Simulation summary

| Crystal | Symmetry | System | Method | Result |
|---|---|---|---|---|
| In2Al3AsSb4 | Imm2 | - | DFT-PBE | density 4.651 g/cc; average distance from each atom to its closest neighbor 2.687 Å; a 4.442 Å; b-axis lattice constant 4.460 Å; length of lattice vector c 31.44 Å; mean distance d_avg of the 4 nearest atoms from the In site 2.800 Å |
| MoMnGe2 | P21 | -1% biaxial strain in the (001) plane | DFT-PBE | volume 14.7 A^3/atom |
| Mg2YB6 | Cmmm | - | DFT-PBEsol | electronic density of states near the Fermi level (within about 0.2 eV) 0.190 states/eV per atom |
| Zn2Cd5O7 | C2/m | - | DFT-PBEsol | mean distance d_avg of the 6 nearest atoms from the Cd site 2.329 Å |